DFT results

Task: estimate the HSE06@PBE result for trigonal Al2CS(11-20) (P3m1, #156) (6.9 Å film).
Answer: calculated smallest direct gap 2.522 eV

Measurements on In0.5Al0.5N (alloy, wurtzite, P63mc) find an optical gap of 2.56 eV (film, sputtered on sapphire, degenerate n-type 10^20-10^21 cm-3, Burstein-Moss shifted).
Q: What does DFT (PBEsol) give for tetragonal ordered In0.5Al0.5N (I-42d, #122)?
A: The calculated smallest direct gap is 1.340 eV.